Simulation summary

| compound | space group | functional | electron band mass [m_0] |
|---|---|---|---|
| Pb3ZnS3Te | R3m | HISS | 0.47 |